crystal  space group  system  functional  remark  result
zinc-blende GeSi  -  Ir_Ge defect  r2SCAN with HSE06 band edges  spin-orbit coupling matters here, and is left out; less sure for a partly filled d or f shell  trap level Et − Ev (+/0) 0.35 eV; trap depth Ec − Et (+/0) 0.74 eV
single Ir atom on free-standing ML 1H-WS2 with one empty S column  -  -  rev-vdW-DF2 on r2SCAN+rVV10 geometries  not checked against measurements; leaving the opening costs more  permeation barrier across the sheet, referenced to the landing site 2.34 eV
amorphous SiO2 surface with 4.1 OH nm⁻²  -  etch step (*O)2SiF2 + HF(g) + HF(g) → (*O)SiF3 + *OH + HF(g) (HF breaking the Si-O back bond, with a second HF as the proton's relay; once the site has reacted with 1 HF), starting geometry around one Si atom: Si-F bonds of 1.57 and 1.58 Å, Si-O bonds of 1.59 and 1.61 Å, in a cell of 1.45 nm²  transition-state theory on HSE06-D3(BJ)//r2SCAN+rVV10  r2SCAN+rVV10 missed its lab check on barriers; one patch of a glass that a learned potential made; one site of one small amorphous model; the surface is metastable, as it has a lower form  log10(k/s⁻¹) from the adsorbed state at 25 °C -9.9; log10(k/s⁻¹) from the adsorbed state at 250 °C -0.9; log10(k/s⁻¹) from the adsorbed state at 600 °C 3.8
amorphous In-Ga-Zn oxide (In:Ga:Zn = 1:2:1)  -  O atom (bonded to 3 Ga; 3.42 Å from the defect) at an O vacancy holding two H (charge +2; as one H on metal and a hydroxyl; the missing O was bonded to 1 In, 2 Ga and 1 Zn; nearest metals Ga at 1.7 Å, Ga at 2.2 Å, In at 2.4 Å, Zn at 2.5 Å and Zn at 3.6 Å)  r2SCAN  not checked against measurements; a learned potential made the glass; without the cell's charged background, about 0.2 eV higher per unit of positive charge; with the core hole its sign may differ  initial-state O 1s binding energy relative to the average for oxygen in the defect-free film 0.34 eV; initial-state O 1s core-level shift (CLS) from the same atom's binding energy in the pristine structure 0.47 eV
amorphous In-Zn oxide (In:Zn = 1:2)  -  Zn atom (bonded to 4 O; 2.57 Å from the defect) at an O vacancy holding two H (charge +2; as one H on metal and a hydroxyl; the missing O was bonded to 2 In and 2 Zn; nearest metals Zn at 2.0 Å, In at 2.1 Å, In at 2.6 Å, Zn at 3.0 Å and Zn at 3.0 Å)  LAK on r2SCAN geometries  such values missed their lab check; a learned potential made the glass  electric quadrupole interaction constant C_Q(⁶⁷Zn) 14.1 MHz
elemental potassium  Cmcm  r²SCAN geometry, a < b < c setting  PBEsol  in the main functional it relaxed into a higher symmetry  a-axis ρ₀λ figure of merit in the constant-mean-free-path approximation 22.9 ×10⁻¹⁶ Ω m²; b-axis ρ₀λ figure of merit in the constant-mean-free-path approximation 23.0 ×10⁻¹⁶ Ω m²; ρ₀λ product along c (constant mean free path approximation) 23.1 ×10⁻¹⁶ Ω m²; ρλ (constant λ, from direction-averaged σ) 23.0 ×10⁻¹⁶ Ω m²
amorphous SiBCN with 8 at.% H (Si28B24N54C8H10 model)  -  one N2 molecule, most favorable site in one cell, center to nearest glass atom 2.71 Å before insertion, shortest contact after insertion 2.45 Å for N–H  PBE0-D3(BJ) on r2SCAN+rVV10 geometries  not checked against measurements; the glass is a bond-switching model; for the intact gas, which may also react with the glass  solution energy (relative to the free gas, negative if bound) -0.19 eV
amorphous InGaZnO4  -  O atom (bonded to 1 In, 1 Ga and 2 Zn; 3.35 Å from the defect) at an O vacancy holding one H (charge -1; as H on metal; the missing O was bonded to 1 In, 1 Ga and 1 Zn; nearest metals Ga at 1.8 Å, Zn at 2.1 Å, In at 2.6 Å, Zn at 2.7 Å and Zn at 3.3 Å)  r2SCAN  such values missed their lab check; a learned potential made the glass; it may ionize in a larger cell; metals trap two of the electrons, and in HSE06 such forms are almost never as stable as charge +1; includes a lasting rearrangement of the glass  ¹⁷O C_Q 2.21 MHz; asymmetry parameter η of the electric field gradient tensor 0.81